Simulation summary

We ran HSE06 with spin–orbit coupling on BiCuO2 (#11) and found that its S (undoped, highest-σ direction, 900 K) is -827 μV/K, its Seebeck coefficient α without doping (second most conductive axis, T = 900 K) is -377 μV/K and its undoped Seebeck coefficient along the third-best conducting direction at 900 K is -637 μV/K.
When BiIrP (#14) is calculated with HSE06 with spin–orbit coupling, the undoped Seebeck coefficient along the third-best conducting direction at 300 K is 152 μV/K, the undoped Seebeck coefficient along the third-best conducting direction at 600 K is 103 μV/K and the undoped Seebeck coefficient along the third-best conducting direction at 900 K is 50 μV/K.
We ran r2SCAN with spin–orbit coupling on CaPPt (#26) (remark: The undoped crystal's own electrons and holes change the coefficient by 10 μV/K or more up to 10²⁰ per cm³ at 300 K, up to 10²⁰ at 600 K and up to 10²¹ at 900 K, and the second set's often at heavier doping and lower temperature too. Those values, of which some even have their sign reversed, hang on the overlap, and on giving electrons and holes the same relaxation time. r2SCAN can close a real gap. HSE06 gives these bands no gap) and found that its S_c (undoped, 300 K) is 28 μV/K, its S_c (undoped, 600 K) is 30 μV/K and its S_c (undoped, 900 K) is 19 μV/K.
When AsBaMgPSr (#36) is calculated with HSE06 with spin–orbit coupling, the 900 K thermoelectric power (TEP) without doping is -381 μV/K.